{"compound": "Ta2NbN3", "space_group": "P-6", "method": "MACE-MPA-0 (machine-learned potential)", "remark": "without LO-TO splitting", "highest optical phonon frequency at Γ [cm^-1]": 547}